We ran DFT (r2SCAN) on an Al atom (bonded to 3 O at 1.74 to 2.04 Å and 1 N at 1.89 Å; 2.0 Å into the amorphous Al2O3 from the electrode's outer plane) in a stack of amorphous Al2O3 between TaN(001) electrodes (remark: one small model of the interface; the stack has a lower, rebuilt form) and found that its Bader charge of Al (ground state) is 2.49 e and its gain of electrons on the atom with a core hole (in the bands within about 1 eV of the Fermi level) is 0.04.